When the (Si_Hf–Ta_Hf) defect complex in HZO (HfZrO₄) (Pc, No. 7) (polar orthorhombic phase, Hf and Zr in alternate (001) planes, charge -1, atom: O with 1 Ta at 1.93 Å, 2 Zr at 2.12 to 2.22 Å and 1 O at 2.44 Å, 1.9 Å from the defect) is calculated with r2SCAN ΔSCF (remark: such values missed their lab check), the O 1s BE shift referenced to the same crystallographic site in the pristine host is -0.65 eV, the O 1s BE shift referenced to the mean over O sites in the pristine host is -0.42 eV, the initial-state contribution to the O 1s core-level shift relative to the same site in the perfect crystal is -0.40 eV and the final-state contribution to the O 1s core-level shift relative to the same site in the perfect crystal is -0.25 eV.

We ran r2SCAN+rVV10 on the band of the bend of OH bonded to two Al (mixed with the bend of OH bonded to two Al and Ti; the 2nd highest in wavenumber of 3 such; one mode per cell) at the reacting site after the step O-SiMe3* + TiCl4 → O-TiCl3* + SiMe3Cl (earlier: SiMe3(NMe2) binds at O-H and loses NMe2 as HNMe2) on hydroxylated α-Al2O3(0001), with 15.3 bridging OH per nm² (1.4 nm² cell) (remark: such values missed their lab check in r2SCAN+rVV10; the product may have lower forms; less sure, as it couples to atoms that were held) and found that its harmonic normal-mode frequency is 860 1/cm.

When the Si–N bond-breaking reaction between OH⁻ and a cluster mimicking silicon nitride (SiF₃-NHSiH₃) under aqueous conditions (1 extra explicit H2O, 1 M etchant, associative mechanism) is calculated with DLPNO-CCSD(T)/CBS//B3LYP-D4 plus ωB97M-V/SMD solvation (remark: this method missed its lab check; the change with temperature is unreliable; with so few waters the barrier may be far off; ωB97M-V's Si-N barriers are far below those from measured etch rates), the common logarithm of the transition-state theory (TST) rate per bond per second in 1 molar etchant at 80 °C is 1.4.

When the reaction (CH3)2NNH2* → CH3N(CH2)NH2* + H* on Ru(0001) precovered with 1.3 PhEt per nm² (1.59 nm² cell, PhEt: ethylbenzene) is calculated with harmonic transition-state theory on optB88-vdW//rev-vdW-DF2 (remark: the same calculation in rev-vdW-DF2 missed its lab check on clean surfaces' barriers; any barrier to entering the layer is left out; may be too fast, as any rise to the separated fragments isn't counted), the log10 of the reactive uptake coefficient at 300 °C, excluding site blocking by the layer is -0.1.